Q: What does r2SCAN meta-GGA give for an O atom (bonded to 4 In; 2.98 Å from the defect) at an O vacancy (charge 0; the missing O was bonded to 3 In; nearest metals In at 1.7 Å, In at 2.3 Å, In at 2.5 Å, In at 3.0 Å and In at 3.2 Å) in amorphous indium zinc oxide with an atomic In:Zn ratio of 2:1 (remark: not checked against measurements; a learned potential made the glass; the structure isn't a minimum in HSE06; with the core hole its sign may differ)?
A: The initial-state contribution to the O 1s binding energy shift from the average over O atoms in the defect-free film is 0.12 eV and the initial-state chemical shift of the O 1s XPS binding energy from the same atom's defect-free value is -0.02 eV.

Task: estimate the HSE06 hybrid DFT result for a complex of a vacant phosphorus site and tellurium substituting for phosphorus ($\mathrm{Va_{P}}$–$\mathrm{Te_{P}}$) in zinc-blende GaP (energetically preferred configuration in each charge state) (remark: not checked against measurements).
Answer: Fermi level above E$_{V}$ at which the stable charge state changes between +2 and 0, for a hydrostatic volume change of -1.5% 0.758 eV, Fermi level above E$_{V}$ at which the stable charge state changes between +2 and 0, for a hydrostatic volume change of +1.5% 0.897 eV, charge transition level ε(+2/0) relative to the VBM at -2% biaxial strain in the (001) plane, most favorable defect orientation 0.500 eV, charge transition level ε(+2/0) relative to the VBM at +2% biaxial strain in the (001) plane, most favorable defect orientation 0.742 eV, (+2/0) charge transition level above the VBM at -1% strain under uniaxial stress along [110], most favorable defect orientation 0.727 eV and (+2/0) charge transition level above the VBM at +1% strain under uniaxial stress along [110], most favorable defect orientation 0.803 eV

Task: estimate the r2SCAN+rVV10 result for the reaction O-Zr(NEtMe)3* + NH2 → O-Zr(NEtMe)2(NMeCHMe)* + NH3 (hydrogen abstraction by a radical; following O-H* + Zr(NEtMe)4 → O-Zr(NEtMe)3* + HNEtMe; the grafted Zr is bonded to one O and one OH of the surface) on α-cristobalite SiO$_{2}$(101) at a hydroxyl coverage of 4.9 nm⁻² (one OH per silanol Si) (cell area 1.63 nm²) (remark: the saddle may be that of another motion).
Answer: saddle-point distance R(N···H) of the bond formed in the reaction 1.80 Å and saddle-point distance R(C···H) of the bond broken in the reaction 1.14 Å

Task: estimate the HSE06+D3(BJ) result for interstitially incorporated H close to where an amorphous Al$_{2}$O$_{3}$ film meets a single layer of MoS$_{2}$ (depth of 6.5 Å in amorphous Al$_{2}$O$_{3}$ from interface 1, 1 O neighbor(s) in charge state +1, 2 Al neighbor(s) in charge state -1) (remark: one site in one model; its depth differs with its charge).
Answer: net spin polarization N↑ − N↓ in charge state -1 0.00 μB, closest-neighbor bond length of the H atom, to Al, charge state -1 1.654 Å and partial charge of the hydrogen atom from intrinsic atomic orbitals, charge state -1 -0.26 e